{"compound": "ZnBeGe2As4", "space_group": "I-4, No. 82", "system": "missing Ge atom, 2b site (0, 0, 0.5)", "method": "r²SCAN with HSE06 band edges", "remark": "further charges may be stable", "ZPL (h⁺ capture at q = -3) [eV]": 0.83, "lattice relaxation energy for hole capture by the -3 charge state [eV]": 0.09, "average vibrational quantum for hole capture by a center of charge -3 [meV]": 24, "Huang–Rhys factor (lower bound) for hole capture in the -3 charge state": 3.9, "classical barrier for nonradiative hole capture in charge state -3 [eV]": 1.46, "luminescence band maximum for radiative capture of a hole by the defect with charge -3 [eV]": 0.74}
{"compound": "Sr6CaZrB6O18", "space_group": "R-3, No. 148", "system": "Li atom occupying a Sr lattice site", "method": "r²SCAN with HSE06 band edges", "remark": "further charges may be stable", "ZPL (e⁻ capture at q = 0) [eV]": 4.44, "lattice relaxation energy for electron capture by the 0 charge state [eV]": 1.40, "mean phonon energy of the q → q − 1 electron-capture transition with q = 0 [meV]": 83, "lower-bound Huang-Rhys factor for capture of an electron by the defect with charge 0": 16.8, "classical electron capture barrier for charge state 0 [eV]": 1.64, "Eem (radiative e⁻ capture, initial charge 0) [eV]": 3.04}
{"compound": "BaS3", "space_group": "P-421m, No. 113", "system": "Cl atom occupying a S lattice site, reduced coordinates (0.18, 0.68, 0.48), position 4e", "method": "r²SCAN+rVV10 with HSE06 band edges", "ZPL (e⁻ capture at q = 0) [eV]": 1.29, "lattice relaxation energy for electron capture by the 0 charge state [eV]": 0.48, "mean phonon energy of the q → q − 1 electron-capture transition with q = 0 [meV]": 30, "lower-bound Huang-Rhys factor for capture of an electron by the defect with charge 0": 15.8, "classical electron capture barrier for charge state 0 [eV]": 0.34, "Eem (radiative e⁻ capture, initial charge 0) [eV]": 0.81}
{"compound": "InAlSb2", "space_group": "I-42d", "system": "Sb on Al's site", "method": "r²SCAN+rVV10 with HSE06 band edges", "ZPL (h⁺ capture at q = 0) [eV]": 0.81, "lattice relaxation energy for hole capture by the 0 charge state [eV]": 0.80}